| formula | symmetry | case | theory | remark | result |
|---|---|---|---|---|---|
| W2C | P-31m | dissolved Mg, rich limits set by the pure elements or spontaneous vacancies, ignoring other compounds | PBEsol on r2SCAN geometries | the same calculation in r2SCAN missed its lab check | W-rich equilibrium activation enthalpy of diffusion via V_W, with its most stable site as the zero of energy 5.04 eV; activation energy for W-vacancy-mediated diffusion at equilibrium under C-rich conditions, referenced to the most stable site 4.94 eV |
| WSi2 (tungsten disilicide) | #139 | Zr solute, rich limits set by the pure elements or spontaneous vacancies, ignoring other compounds | RPBE on r2SCAN geometries | the same calculation in r2SCAN missed its lab check; may not be converged with the cell's size; this route is in doubt | W-rich equilibrium activation enthalpy of diffusion via V_W, with its most stable site as the zero of energy 9.21 eV; activation energy for W-vacancy-mediated diffusion at equilibrium under Si-rich conditions, referenced to the most stable site 8.30 eV |